Calculated properties

[PBEsol on HSE06 bands with spin–orbit coupling] cubic Sc3InN4 in Pm-3m, uniaxially strained by -1% along [111]: electron mobility (directional average, 300 K) = 341.6 cm²/Vs, electron mobility along the stress direction at 300 K = 351.5 cm²/Vs, electron mobility μe at 300 K averaged over directions normal to the stress axis = 336.6 cm²/Vs, hole mobility μh at 300 K (averaged over directions) = 223.1 cm²/Vs, hole mobility along the stress direction at 300 K = 217.2 cm²/Vs, 300 K mobility of holes averaged over directions perpendicular to the stress = 226.1 cm²/Vs
[PBEsol on HSE06 bands with spin–orbit coupling] trigonal CaSr2As2 in P-3m1: electron mobility (directional average, 300 K) = 67.94 cm²/Vs, basal-plane electron mobility at 300 K = 67.84 cm²/Vs, c-axis component of the electron mobility tensor at 300 K = 68.15 cm²/Vs, hole mobility μh at 300 K (averaged over directions) = 57.87 cm²/Vs, hole mobility in the ab plane at 300 K = 24.22 cm²/Vs, hole mobility parallel to c at T = 300 K = 125.2 cm²/Vs
[PBEsol on HSE06 bands with spin–orbit coupling] zincblende BeS, (111) in-plane biaxial strain of -2%: electron mobility (directional average, 300 K) = 607.6 cm²/Vs, average electron mobility in the strained plane at 300 K = 602.9 cm²/Vs, μn (300 K, normal to strain plane) = 617.0 cm²/Vs, hole mobility μh at 300 K (averaged over directions) = 210.1 cm²/Vs, hole mobility at 300 K averaged over directions in the strained plane = 269.9 cm²/Vs, hole drift mobility perpendicular to the plane of strain (T = 300 K) = 90.67 cm²/Vs
[PBEsol on HSE06 bands with spin–orbit coupling] orthorhombic InAl3As4 in Amm2: electron mobility (directional average, 300 K) = 395.4 cm²/Vs, hole mobility μh at 300 K (averaged over directions) = 272.7 cm²/Vs
[PBEsol on HSE06 bands with spin–orbit coupling] orthorhombic AlBNAs in Amm2: electron mobility (directional average, 300 K) = 147.8 cm²/Vs, hole mobility μh at 300 K (averaged over directions) = 100.4 cm²/Vs
[PBEsol on HSE06 bands with spin–orbit coupling] tetragonal InBN2 in P-4m2: electron mobility (directional average, 300 K) = 695.3 cm²/Vs, basal-plane electron mobility at 300 K = 715.1 cm²/Vs, c-axis component of the electron mobility tensor at 300 K = 655.8 cm²/Vs, electron mobility along the stress direction at 300 K = 655.8 cm²/Vs, electron mobility μe at 300 K averaged over directions normal to the stress axis = 715.1 cm²/Vs, hole mobility μh at 300 K (averaged over directions) = 80.91 cm²/Vs
[PBEsol on HSE06 bands with spin–orbit coupling] rhombohedral BaPbSe2 in R-3m: electron mobility (directional average, 300 K) = 97.67 cm²/Vs, basal-plane electron mobility at 300 K = 118.6 cm²/Vs, c-axis component of the electron mobility tensor at 300 K = 55.77 cm²/Vs
[PBEsol on HSE06 bands with spin–orbit coupling] trigonal GaAlSeS in P3m1: electron mobility (directional average, 300 K) = 53.28 cm²/Vs, basal-plane electron mobility at 300 K = 53.41 cm²/Vs, c-axis component of the electron mobility tensor at 300 K = 53.00 cm²/Vs, average electron mobility in the strained plane at 300 K = 53.41 cm²/Vs, μn (300 K, normal to strain plane) = 53.00 cm²/Vs, hole mobility μh at 300 K (averaged over directions) = 52.16 cm²/Vs
[PBEsol on HSE06 bands with spin–orbit coupling] tetragonal CdGeN2 in I-42d, (001) in-plane biaxial strain of +0.8%: electron mobility (directional average, 300 K) = 834.6 cm²/Vs, average electron mobility in the strained plane at 300 K = 860.3 cm²/Vs, μn (300 K, normal to strain plane) = 783.1 cm²/Vs
[PBEsol on HSE06 bands with spin–orbit coupling] CaMg2N2 in P-3m1, -1.5% uniaxial strain along [0001]: electron mobility (directional average, 300 K) = 372.4 cm²/Vs, electron mobility along the stress direction at 300 K = 431.1 cm²/Vs, electron mobility μe at 300 K averaged over directions normal to the stress axis = 343.1 cm²/Vs, hole mobility μh at 300 K (averaged over directions) = 42.72 cm²/Vs, hole mobility along the stress direction at 300 K = 89.23 cm²/Vs, 300 K mobility of holes averaged over directions perpendicular to the stress = 19.47 cm²/Vs
[PBEsol on HSE06 bands with spin–orbit coupling] α-HgS, uniaxially strained by -0.75% along [0001]: electron mobility (directional average, 300 K) = 47.74 cm²/Vs, electron mobility along the stress direction at 300 K = 63.82 cm²/Vs, electron mobility μe at 300 K averaged over directions normal to the stress axis = 39.71 cm²/Vs [observed: unstrained HgS (cinnabar (trigonal), P3121): electron mobility = 50 cm²/(V s)]
[PBEsol on HSE06 bands with spin–orbit coupling] GeSi7 in I-42m, +3% biaxial strain in the (001) plane (remark: doubtful): electron mobility (directional average, 300 K) = 1999 cm²/Vs, average electron mobility in the strained plane at 300 K = 2773 cm²/Vs, μn (300 K, normal to strain plane) = 449.4 cm²/Vs, hole mobility μh at 300 K (averaged over directions) = 8210 cm²/Vs, hole mobility at 300 K averaged over directions in the strained plane = 7240 cm²/Vs
[PBEsol on HSE06 bands with spin–orbit coupling] monoclinic YScAl2N4 in C2/m, (001) in-plane biaxial strain of +3% (remark: doubtful): electron mobility (directional average, 300 K) = 287.2 cm²/Vs, average electron mobility in the strained plane at 300 K = 341.2 cm²/Vs, μn (300 K, normal to strain plane) = 179.2 cm²/Vs, hole mobility μh at 300 K (averaged over directions) = 182.4 cm²/Vs, hole mobility at 300 K averaged over directions in the strained plane = 222.3 cm²/Vs, hole drift mobility perpendicular to the plane of strain (T = 300 K) = 102.7 cm²/Vs
[PBEsol on HSE06 bands with spin–orbit coupling] orthorhombic PbO in Imm2, (001) in-plane biaxial strain of -0.8%: electron mobility (directional average, 300 K) = 76.18 cm²/Vs, average electron mobility in the strained plane at 300 K = 84.23 cm²/Vs, μn (300 K, normal to strain plane) = 60.07 cm²/Vs [observed: unstrained PbO (tetragonal, P4/nmm): electron mobility = 100 cm²/(V s) (Hall mobility)]
[PBEsol on HSE06 bands with spin–orbit coupling] rhombohedral Sc2InAlN4 in R3m, (0001) in-plane biaxial strain of +0.75%: electron mobility (directional average, 300 K) = 217.5 cm²/Vs, average electron mobility in the strained plane at 300 K = 244.1 cm²/Vs, μn (300 K, normal to strain plane) = 164.2 cm²/Vs, hole mobility μh at 300 K (averaged over directions) = 124.9 cm²/Vs, hole mobility at 300 K averaged over directions in the strained plane = 67.22 cm²/Vs, hole drift mobility perpendicular to the plane of strain (T = 300 K) = 240.2 cm²/Vs
[PBEsol on HSE06 bands with spin–orbit coupling] half-Heusler ScPdSb in F-43m: electron mobility (directional average, 300 K) = 95.30 cm²/Vs, average electron mobility in the strained plane at 300 K = 95.30 cm²/Vs, μn (300 K, normal to strain plane) = 95.31 cm²/Vs, hole mobility μh at 300 K (averaged over directions) = 617.1 cm²/Vs, hole mobility at 300 K averaged over directions in the strained plane = 617.1 cm²/Vs, hole drift mobility perpendicular to the plane of strain (T = 300 K) = 617.1 cm²/Vs